DFT-r2SCAN run on SnHf15O32 (Im-3m) finished: ΔH_f = -3.65 eV atom⁻¹